Zr2AgAl [No. 123], +0.5% [110] uniaxial strain by r2SCAN meta-GGA -> mean Fermi velocity 3.596 10⁵ m/s, energy relative to the unstrained cell 0.099 meV/atom, uniaxial stress, positive in tension 0.498 GPa
Ti2AgH2 [No. 139] by DFT-LDA -> volume 10.4 Å³/atom